[r2SCAN] Ni3PtO (#221): d ln M/d ln V = 2.38, bulk modulus = 171 GPa
[r2SCAN] Ba2Ir2InSn3 (#8): interband ε2 at 0.5 eV = 38, interband ε2 at 0.75 eV = 27, interband ε2 at 1 eV = 21, interband ε2 at 1.25 eV = 19, interband ε2 at 1.5 eV = 17, interband ε2 at 2 eV = 12
[r2SCAN] CoNi2Ga6 (#164): 4p orbital population per Ga atom (occupied states) = 2.1, band center ε_4p − EF of occupied Ga states = -3.80 eV
[r2SCAN] C7H9AuN4S2 (#2): electronic band gap at the r2SCAN level without SOC = 2.76 eV
[r2SCAN+U] Rb2NaTi3F12 (#11): spin splitting between the valence band edges = 0.10 eV, opposite-spin conduction band edge above the CBM = 0.22 eV
[r2SCAN] Hf2MoIn (#123): stiffness matrix element C11 = 226 GPa, stiffness matrix element C12 = 96.3 GPa, stiffness matrix element C13 = 98.3 GPa, stiffness matrix element C33 = 165 GPa, stiffness matrix element C44 = 65.2 GPa, stiffness matrix element C66 = 71.0 GPa
[r2SCAN shifted to the HSE06 gap + spin-orbit coupling] Cs4PbU3O12 (#229): energy at which direct absorption first reaches 10 per micrometre = 3.94 eV, absorption coefficient at 589 nm from direct transitions = 0.00 per μm, photovoltaic efficiency limit of a 0.5 μm film from direct optical transitions = 1.5 %
[r2SCAN+rVV10] LaBiIn2Te4 (#10): atomic volume = 34.9 Å³/atom
[r2SCAN] Ba2Au3Si (Pmm2): CIELAB lightness L* = 75, CIE a* = 4, CIELAB b* = 8, C*ab = 9
[r2SCAN] Sr2InSnO6 (#14): plasma energy = 1.19 eV, vF,rms = 1.05 ×10⁵ m/s, product of resistivity and mean free path = 41.0 ×10⁻¹⁶ Ω m², ωp,min = 1.11 eV, maximum plasma frequency = 1.31 eV, resistivity–mean free path product along the best axis = 36.0 ×10⁻¹⁶ Ω m²
[r2SCAN] Ba2ScCmO6 (Fm-3m): size of the spin moment μS per curium atom with spin-orbit interaction included = 4.72 μ_B, net μ_spin (SOC) = 4.84 μB per formula unit
[HSE06] Ba5Sb3O (#140): calculated band gap = 0.55 eV
[r2SCAN] ordered Ta0.5Nb0.5Zn (#123): λ_dip (reflectance) = 550 nm, dip reflectance = 46 %
[r2SCAN] Nd6N3S4Br (#62) (remark: 4f levels left out): calculated band gap = 1.55 eV
[r2SCAN+rVV10] AgCdAsTe3 (#9): nearest-neighbour bond length d(As–Te) = 2.62 Å, nearest-neighbour bond length d(Ag–Te) = 2.77 Å, nearest-neighbour bond length d(Cd–Te) = 2.79 Å
[r2SCAN+rVV10] Cs3As2Cl9 (P-3m1): pressure derivative of the band gap = -125 meV/GPa, calculated volumetric deformation potential of the energy gap = 2.17 eV, calculated dE_g^dir/d ln V = 2.17 eV, bulk modulus = 17.3 GPa